- reaction Ru(cyclo[CH2CHCHCHCHCH])* → Ru* + cyclo[CH2CHCHCHCHCH]* on Ru(0001) precovered with 9.8 O per nm², surface cell area 1.02 nm²: harmonic transition-state theory on RPBE//rev-vdW-DF2 (remark: the layer rearranges into a higher form than its reference, and a lower one may exist; an adsorbed state may be short-lived; the barrier may be too high, as the path starts above the reactants' lowest state; DFT didn't follow the whole path) log10 of the backward rate constant in s⁻¹ (300 °C, per site at unit coverages) -2.4
- silicon (space group #227), ordered Sn-for-Si substitution (1 per 8 Si sites), cell formula Si$_7$Sn, SG P$\bar{4}$3m, charge 0, tensile axis [111], other σ$_{ij}$ = 0: GGA-PBEsol true tensile stress (at 1% tensile strain) 1.52 GPa, true tensile stress (at 2.5% tensile strain) 3.75 GPa, true tensile stress (at 5% tensile strain) 7.26 GPa, true tensile stress (at 7.5% tensile strain) 10.4 GPa, true tensile stress (at 10% tensile strain) 13.2 GPa, true tensile stress (at 12.5% tensile strain) 15.4 GPa
- P21/c ZrO$_2$ co-doped with 6.25% La and 3.12% Ti on the cation sublattice, charge-compensated by vacancies on 1.56% of O sites, fully relaxed Zr$_{29}$La$_2$TiO$_{63}$ supercell, one special quasi-random structure: HSE mean static permittivity (at fixed strain) 20.6, lowest principal static permittivity (at fixed strain) 17.9, middle principal static permittivity (at fixed strain) 21.0, highest principal static permittivity (at fixed strain) 22.8
- reaction Al(C2H5)(EtCp)* → Al(C2H5)* + (EtCp)* on Al-terminated RuAl(100): RPBE//rev-vdW-DF2 activation barrier from the adsorbed reactant 0.45 eV
- Ba-alloyed SrTiO$_3$ perovskite with 4 Ba on the Sr sublattice per 8 formula units, one quasi-random cell, (111) film at +2% biaxial strain, space group Cc, pseudocubic axes a ≤ b ≤ c, single domain at 0 K and fixed strain: GGA-PBEsol (remark: the same calculation in r2SCAN+rVV10 missed its lab check; for one orientation of the dopants; the cell is polar, so this may be a frozen ferroelectric's response; omits the quantum motion that keeps real SrTiO3 non-polar) permittivity between fields of ±1 MV/cm (normal to the film) 58.0, polarization induced by 1 MV/cm (normal to the film, in the stiffer sense) 4.98 μC/cm², energy density stored at 1 MV/cm (normal to the film, in the stiffer sense) 2.47 J/cm³
- shorted MIM structure with TiC(001) plates and a (001)-oriented P4mm KNbO$_3$ insulator, 17 cation planes thick, ending in NbO2, rock-salt TiC strained to fit the film, abrupt single-domain model, planes counted from the interface that the polarization points away from: r2SCAN+rVV10 (remark: not checked against measurements; the electrode is strained by up to 8.1%) mean cation Bader charge in cation plane 1 2.72 e, mean cation Bader charge in cation plane 2 0.83 e, mean cation Bader charge in cation plane 3 2.85 e, mean cation Bader charge in cation plane 4 0.83 e, mean cation Bader charge in cation plane 5 2.85 e, mean cation Bader charge in cation plane 6 0.83 e
- bare tungsten(110), MoCl5 adsorbed on a full inhibitor layer of bis(dimethylamino)dimethylsilane (bound by SiMe2(NMe2)2 → SiC4H12N* + C2H6N*; 1.3 per nm²), 1.48 nm² supercell: transition-state theory on rev-vdW-DF2//r2SCAN+rVV10 (remark: not checked against measurements; the adsorbed precursor is ionized, so this holds only at about one per cell; with estimated vibrations) Arrhenius activation energy of molecular desorption (400 °C) 1.49 eV, log10 of the rate constant of molecular desorption in s⁻¹ (250 °C) 2.5, log10 of the rate constant of molecular desorption in s⁻¹ (400 °C) 5.7, log10 of the rate constant of molecular desorption in s⁻¹ (550 °C) 7.7
- Pca2₁ HfO$_2$ with 6.25% Nb on cation sites and 3.12% N on anion sites, zero stress, single Hf$_{30}$Nb$_2$O$_{62}$N$_2$ SQS, single domain, axis 1 ∥ long axis, axis 3 ∥ P (fluorite reference): DFT-LDA (remark: not checked against measurements) piezoelectric constant e33 -1.42 C/m², piezoelectric constant e31 -1.49 C/m², piezoelectric constant e32 -1.50 C/m², piezoelectric constant e15 -0.24 C/m², piezoelectric constant e24 0.78 C/m²
- Ce-alloyed polar Pca2₁ HfO$_2$ with Ce on 6.25% of cation sites, (111) layer strained biaxially by +3%, random alloy modelled by a single Hf$_{30}$Ce$_2$O$_{64}$ SQS, no domain walls, long axis as 1 and polarization direction as 3, fluorite taken as the nonpolar reference: r²SCAN (remark: not checked against measurements; functionals disagree widely) piezoelectric constant e33 -2.71 C/m²
- N(CH$_3$)$_2$ adlayer on the Si-terminated TaSi$_2$(10$\bar{1}$2) surface, surface cell area 1.53 nm²: RPBE//rev-vdW-DF2 (remark: not checked against measurements) mean formation energy per adsorbate (0.7 per nm², against CH4(g), NH3(g) and H2(g)) 1.83 eV, mean formation energy per adsorbate (1.3 per nm², against CH4(g), NH3(g) and H2(g)) 1.87 eV, mean formation energy per adsorbate (2.0 per nm², against CH4(g), NH3(g) and H2(g)) 1.90 eV, mean formation energy per adsorbate (2.6 per nm², against CH4(g), NH3(g) and H2(g)) 2.00 eV, mean formation energy per adsorbate (3.9 per nm², against CH4(g), NH3(g) and H2(g)) 2.20 eV
- the reaction CH3C(C)C* → CH2C(C)C* + H* on Ni(111): harmonic transition-state theory on RPBE//rev-vdW-DF2 log10 of the forward rate constant in s⁻¹ (200 °C) -2.4, log10 of the forward rate constant in s⁻¹ (300 °C) 0.3, log10 of the forward rate constant in s⁻¹ (400 °C) 2.1, log10 of the backward rate constant in s⁻¹ (300 °C, per site at unit coverages) 5.4
- otherwise H-covered (000$\bar{1}$) surface of 4H-SiC, reaction Al(CH3)3(g) → Al(CH3)2* + CH3* (dissociative adsorption) at two neighbouring top atoms (bare C and bare C), 0.98 nm² surface cell: RPBE//r2SCAN+rVV10 (remark: not checked against measurements) adsorption energy before reaction (negative if bound) -0.03 eV, reaction energy (from the separated reactants to the product) -2.92 eV